Compound; Case; Functional; Remark; Result
the reaction CH3C(CH)O* → CH3CCH* + O* on Co/Si-terminated CoSi2(110); -; r2SCAN+rVV10//rev-vdW-DF2; not checked against measurements; reaction energy for separately adsorbed reactants and products -1.17 eV
mono-H-terminated Ge(110), one H per top-layer Ge; etch step (*Ge)(*GeH)2GeBr + Br(g) → (*GeH)2GeBr2 + *Ge• (Br• breaking the Ge-Ge back bond), simulation cell with a 1.36 nm² cross-section parallel to the surface; HSE06-D3(BJ)//r2SCAN+rVV10; "not checked against measurements; without the halogen atom's spin-orbit coupling"; reaction energy from the separated reactants to the product -1.12 eV
(101) surface of α-cristobalite SiO2 with 4.9 Q³ silanols per nm²; "reaction O-H* + O-Mg(C5H5)* → (O)2Mg* + CpH (later ligand exchange; following O-H* + MgCp2 → O-Mg(C5H5)* + CpH; the grafted Mg is bonded to one O and one OH of the surface), calculated in a cell of 1.63 square nanometers"; rev-vdW-DF2//r2SCAN+rVV10; "not checked against measurements; may be largely strain"; "reaction energy to the separated products 0.67 eV; reaction energy with the products still adsorbed -0.17 eV; ΔE for desorption of the volatile product 0.85 eV"
mono-Cl-terminated Si(111), one Cl per top-layer Si; etch step (*Si)3SiCl + F(g) → Si-F-Si, with the radical bridging the two atoms whose bond has parted (F• breaking the Si-Si back bond), simulation cell with a 1.15 nm² cross-section parallel to the surface; HSE06-D3(BJ)//r2SCAN+rVV10; "not checked against measurements; its electronic state is in doubt"; reaction energy from the separated reactants to the product -2.12 eV
surface step AlH2(CH3O)* → AlH2* + CH3O* on Al-terminated ZrAl3(110) with the D0₂₃ structure; -; optB88-vdW//rev-vdW-DF2; this method puts whole depositions too far uphill; reaction energy for separately adsorbed reactants and products 0.29 eV
bond-breaking step that turns adsorbed PF3 into adsorbed PF2 plus fluorine adatom on Al/Ru-terminated RuAl(110); -; r2SCAN+rVV10//rev-vdW-DF2; "not checked against measurements; the slab's lower magnetic state isn't used"; reaction energy for separately adsorbed reactants and products -0.46 eV
elementary step *SiH2Br2 → *SiHBr2 + *H on tetragonal-phase MoSi2(110) with mixed Mo/Si termination; -; r2SCAN+rVV10//rev-vdW-DF2; not checked against measurements; reaction energy for separately adsorbed reactants and products -0.03 eV
reaction SiN(CH3)2* + H* → HN(CH3)2* + Si* on Si-terminated ZrSi2(021) (axes c < a < b); -; optB88-vdW//rev-vdW-DF2; not checked against measurements; reaction energy for separately adsorbed reactants and products 0.52 eV